DFT results

| compound | space group | system | theory | result |
|---|---|---|---|---|
| L12 YbPd<sub>3</sub> | - | - | r2SCAN meta-GGA | formation enthalpy -0.73 eV atom⁻¹ |
| Rb<sub>2</sub>S | No. 62 | (110) surface plane | r2SCAN+rVV10 | surface energy 0.36 J/m² |